First-principles data

| formula | symmetry | case | method | remark | surface energy [J/m²] |
|---|---|---|---|---|---|
| intermetallic FeZn7 | Fm-3m | (1 1 0) surface plane | r2SCAN | - | 1.0 |
| magnesium cadmium antimonide MgCd2Sb6 | I4_122 | (3 2 3) surface plane | r2SCAN+rVV10 | - | 0.6 |
| zinc hafnium titanium nitride Zn2HfTiN4 | Cc | (1 0 1) surface plane | PBEsol | may be polar | 1.2 |
| Re2BeB2 | P4/mbm | (201) surface | r2SCAN | - | 2.7 |
| ZrB12 | Fm-3m | (210) surface | r2SCAN | - | 2.9 |
| Sb4Si3O12 | C2 | (0 0 1) surface plane | r2SCAN | - | 0.3 |
| GeSiS4 | P-4m2 | (114) surface | r2SCAN+rVV10 | - | 0.5 |
| AlSnF5 | P21/c | (001) surface | r2SCAN | - | 0.1 |
| FeSn2SbO8 | Immm | (1 1 0) surface plane | r2SCAN+U | - | 1.4 |
| iron silicide Fe3Si | Pm-3n | (1 1 0) surface plane | r2SCAN | - | 2.3 |
| GePO3N | P1 | (111) surface | r2SCAN | may be polar | 1.4 |
| cesium aluminum silicide CsAlSi16 | Fd-3m | (1 1 0) surface plane | r2SCAN | - | 1.1 |
| intermetallic Ag2Au | Immm | (0 1 2) surface plane | r2SCAN | - | 1.0 |
| CuBe2BS4 | Pmn2_1 | (1 0 0) surface plane | r2SCAN+rVV10 | - | 0.7 |
| rutile HfO2 | - | (1 1 0) surface plane | r2SCAN | - | 1.3 |
| intermetallic Lu5Ir3 | P6_3/mcm | (11-22) surface plane | r2SCAN | - | 1.2 |
| thulium magnesium sulfide Tm5Mg2S8 | Immm | (0 0 1) surface plane | r2SCAN | - | 0.7 |
| tantalum vanadium oxide TaV7O | I-4m2 | (0 0 1) surface plane | PBEsol | - | 2.9 |
| ordered MgTe0.5S0.5 | I-42d | (1 0 1) surface plane | r2SCAN+rVV10 | - | 0.7 |
| Li2Ti3Pd2AuIn3 | I-4m2 | (1 1 0) surface plane | r2SCAN | - | 1.6 |
| Si5C6 | R-3c | (01-11) surface | r2SCAN | - | 2.8 |
| ordered Zr0.25Ti0.75 | P6/mmm | (11-21) surface plane | r2SCAN | - | 1.9 |
| potassium vanadium chloride KVCl6 | R-3 | (11-20) surface plane | r2SCAN+rVV10 | - | 0.1 |
| Ag5Pb2O6 | P-31m | (10-10) surface | r2SCAN | - | 0.5 |
| intermetallic Mg2NiGa | F-43m | (3 1 1) surface plane, no spin | r2SCAN | perhaps lowered by a distortion | 0.7 |
| MgPo | P6_3/mmc | (21-30) surface plane | r2SCAN+rVV10 | - | 0.5 |
| manganese beryllium boride MnBeB3 | Pmn2_1 | (1 1 1) surface plane, no spin | r2SCAN | - | 2.8 |
| cesium tin telluride Cs2Sn2Te5 | C2/c | (1 1 -1) surface plane | r2SCAN+rVV10 | - | 0.2 |
| Zn2GaO2N | P3m1 | (01-14) surface plane | r2SCAN | - | 1.5 |
| RuMo2Se4 | P-1 | (010) surface | r2SCAN+rVV10 | - | 0.5 |
| rubidium gold oxide RbAuO2 | Pmmm | (1 1 0) surface plane | r2SCAN | - | 0.3 |
| LaZnSbO | P4/nmm | (102) surface | r2SCAN+rVV10 | - | 0.7 |